We ran LDA on a Pd-for-Si substitution (PdSi) in stishovite (SiO2) in No. 136 (1-in-8 replacement) and found that its ΔE_sub is 7.87 eV.